When alpha-ZrNI is calculated with r²SCAN+rVV10, the shear modulus is 28 GPa and the Young's modulus is 69 GPa. When Fe3CoB4 [Amm2] is calculated with DFT (r2SCAN), the shear modulus is 169 GPa and the Young's modulus is 419 GPa. When rhombohedral Hg1 Mg1 S1 Se1 [R3m] is calculated with r²SCAN+rVV10, the shear modulus is 15 GPa and the Young's modulus is 42 GPa. When Rb5O2 [C2/c] is calculated with r²SCAN+rVV10, the shear modulus is 3 GPa and the Young's modulus is 7 GPa. We ran DFT (PBEsol) on tetragonal Cr1 V7 [I4/mmm] and found that its shear modulus is 33 GPa and its Young's modulus is 93 GPa. When rhombohedral Br1 Ni2 Te4 [R-3m] is calculated with r²SCAN+rVV10, the shear modulus is 21 GPa and the Young's modulus is 55 GPa. When monoclinic Bi2 Sr1 [P21/m] is calculated with r²SCAN+rVV10, the shear modulus is 20 GPa and the Young's modulus is 49 GPa. When rhombohedral Pt1 Si5 Sn18 Zr30 [R-3m] is calculated with DFT (r2SCAN), the shear modulus is 77 GPa and the Young's modulus is 189 GPa. When monoclinic Sb4 V3 [C2/m] is calculated with DFT (r2SCAN), the shear modulus is 55 GPa and the Young's modulus is 133 GPa. We ran DFT (r2SCAN) on orthorhombic Al3 Cu5 [Cmmm] and found that its shear modulus is 55 GPa and its Young's modulus is 146 GPa. We ran r²SCAN+rVV10 on monoclinic Bi1 In1 S1 [C2/m] and found that its shear modulus is 10 GPa and its Young's modulus is 25 GPa. When triclinic N9 Sc1 Ti9 [P-1] is calculated with DFT (r2SCAN), the shear modulus is 171 GPa and the Young's modulus is 421 GPa. When Dy5Au2Sb [I4/mcm] is calculated with DFT (r2SCAN), the shear modulus is 28 GPa and the Young's modulus is 74 GPa. We ran DFT (r2SCAN) on rhombohedral Al3 Co1 Ta2 [R-3m] and found that its shear modulus is 131 GPa and its Young's modulus is 317 GPa. We ran DFT (r2SCAN) on trigonal Hf2 N3 Sc1 [P-3m1] and found that its shear modulus is 183 GPa and its Young's modulus is 443 GPa. We ran r²SCAN+rVV10 on triclinic Bi7 Co1 S48 Sb24 [P1] and found that its shear modulus is 16 GPa and its Young's modulus is 40 GPa. When orthorhombic Cu1 Pt2 Ta1 [Pmmn] is calculated with DFT (r2SCAN), the shear modulus is 93 GPa and the Young's modulus is 249 GPa. When trigonal Cu1 Ga3 Pr2 [P3m1] is calculated with DFT (r2SCAN), the shear modulus is 28 GPa and the Young's modulus is 74 GPa. When monoclinic Cu2 In1 Te3 [Cc] is calculated with r²SCAN+rVV10, the shear modulus is 17 GPa and the Young's modulus is 46 GPa. When orthorhombic Al2 Cu9 La3 [Immm] is calculated with DFT (r2SCAN), the shear modulus is 30 GPa and the Young's modulus is 79 GPa. We ran DFT (r2SCAN) on Gd2Al3Si4 [Cmce] and found that its shear modulus is 53 GPa and its Young's modulus is 133 GPa. When ZrFe3 [P-4m2] is calculated with DFT (r2SCAN), the shear modulus is 85 GPa and the Young's modulus is 213 GPa. We ran DFT (r2SCAN) on cubic Al3 Zn1 [Pm-3m] and found that its shear modulus is 33 GPa and its Young's modulus is 88 GPa. We ran r²SCAN+D4 on Rh2Cu [P-3m1] and found that its shear modulus is 115 GPa and its Young's modulus is 297 GPa. When Sc2Te5O13 [P-1] is calculated with r²SCAN+rVV10, the shear modulus is 39 GPa and the Young's modulus is 94 GPa. We ran DFT (r2SCAN) on orthorhombic B2 Ce1 Ru1 [Pnma] and found that its shear modulus is 91 GPa and its Young's modulus is 236 GPa. We ran DFT (r2SCAN) on tetragonal La2 Mg1 O2 Se2 [P-4m2] and found that its shear modulus is 38 GPa and its Young's modulus is 95 GPa. When tetragonal Cu4 Nb5 Si4 [I4/m] is calculated with DFT (r2SCAN), the shear modulus is 108 GPa and the Young's modulus is 274 GPa. When Fe4CoAl5 [P4/mmm] is calculated with DFT (r2SCAN), the shear modulus is 98 GPa and the Young's modulus is 239 GPa. We ran r²SCAN+rVV10 on monoclinic Cd1 Cl8 Ga2 [Pc] and found that its shear modulus is 7 GPa and its Young's modulus is 19 GPa. When orthorhombic Au4 Hf1 [Pnma] is calculated with DFT (r2SCAN), the shear modulus is 47 GPa and the Young's modulus is 128 GPa. We ran DFT (r2SCAN) on triclinic Hf7 O16 Ru1 [P1] and found that its shear modulus is 100 GPa and its Young's modulus is 249 GPa.